Computed values

Calculations on silver substituting for gold (Ag_Au) in Nb₃Au (space group P4/mmm) (1 out of 8) with GGA-PBEsol yield a substitution energy of 0.92 eV.
Calculations on boron substituting for carbon (B_C) (site 1 of 2) in GeSiC (space group Cm) (1 out of 12) with r2SCAN+D3(BJ)-ATM yield a substitution energy of -1.28 eV.
With GGA-PBEsol, we obtain for Se substituting for Sb (site 4 of 4) in InGa5Sb6 (space group R3) (1 in 24) (remark: doubtful) a substitution energy of -0.02 eV.
With HSE, we obtain for S substituting for O (6-fold site) in Cs2CaCd2O4 (space group C2/m) (1 in 12) a substitution energy of 0.87 eV.
Calculations on lead substituting for lithium (Pb_Li) in LiCa₂NTe (space group P4/mmm) (1 out of 6) with GGA-PBEsol (remark: doubtful) yield a substitution energy of 2.51 eV.
Calculations on tantalum substituting for yttrium (Ta_Y) in Y₂Pd₆P₃ (space group P31m) (1 out of 6) with TM (remark: doubtful: it includes the strain energy of another functional's geometry) yield a substitution energy of 3.59 eV.
Calculations on aluminum substituting for zinc (Al_Zn) in Y₆RhZn (space group C2/m) (1 out of 4) with vdW-DF-C09 (remark: doubtful: it includes the strain energy of another functional's geometry) yield a substitution energy of 0.05 eV.
Calculations on nickel substituting for platinum (Ni_Pt) (14-fold site) in CaSc₂Pt₃ (space group P4/mmm) (1 out of 12) with PET-OMat-S (machine-learned potential) yield a substitution energy of 1.44 eV.
With vdW-DF2, we obtain for ruthenium substituting for iron (Ru_Fe) in V₂MoFe (space group Fm3̄m) (1 out of 8) (remark: doubtful: it includes the strain energy of another functional's geometry) a substitution energy of -0.36 eV.
With MACE-MPA-0 (machine-learned potential), we obtain for chromium substituting for molybdenum (Cr_Mo) in NbMoAlC (space group P6₃mc) (1 out of 8) a substitution energy of 0.02 eV.
With r²SCAN, we obtain for Nb substituting for Ti in TiV2 (space group Fd-3m) (1 in 8) a substitution energy of -0.58 eV.
Calculations on cadmium substituting for palladium (Cd_Pd) (11-fold site) in ZrPd₆Si₄ (space group P6̄m2) (1 out of 36) with HSE (remark: doubtful) yield a substitution energy of 2.21 eV.